Simulation summary

partially Cl-exchanged GaN(10-10) (4.1 OH per nm² replaced by Cl), originally with one OH on each top Ga and one H on each top N, lateral cell area of 0.99 nm² by rev-vdW-DF2//r2SCAN+rVV10 -> modification-induced vacuum level shift, measured against the potential deep inside the slab 0.89 eV
H-passivated Ge(110) slab, one H per top Ge atom, with 4.4 H per square nanometre adsorbed on it, lateral cell area of 1.36 nm² by RPBE//r2SCAN+rVV10 (remark: a rebuilt layer, which a real surface needn't reach; r2SCAN+rVV10 missed its lab check on level shifts) -> modification-induced vacuum level shift, measured against the potential deep inside the slab 0.03 eV
initially clean GaAs(110) after adsorption of 4.4 H atoms per nm², lateral cell area of 1.35 nm² by HSE06//r2SCAN+rVV10 (remark: r2SCAN+rVV10 missed its lab check on level shifts) -> modification-induced vacuum level shift, measured against the potential deep inside the slab -0.13 eV
rearranged configuration of clean monoclinic ZrO2(001) after HF adsorption at 8.4 molecules/nm², lateral cell area of 1.07 nm² by HSE06//r2SCAN+rVV10 (remark: a rebuilt layer, which a real surface needn't reach) -> modification-induced vacuum level shift, measured against the potential deep inside the slab -0.28 eV